Simulation summary

* 4H-silicon carbide, Hf at the C position, 4H polytype, C(h) site, neutral, Hf relaxed off-site into an interstitial-vacancy-like configuration, directionally averaged: r²SCAN + T-matrix and Boltzmann transport (remark: this method missed its lab check) phononic thermal conductivity at room temperature with 1 × 10¹⁷ defects per cubic centimeter 424 W/(m·K), lattice thermal conductivity κ<sub>L</sub> (300 K, 1e18 defects/cm³) 389 W/(m·K), lattice thermal conductivity (LTC) with 1 × 10^19 defects/cm^3 at room temperature 262 W/(m·K), lattice thermal conductivity (LTC) with 1 × 10^20 defects/cm^3 at room temperature 98.4 W/(m·K)